r2SCAN+rVV10 predicts that GaLa3Se2 in No. 70 has a compression modulus of 63 GPa.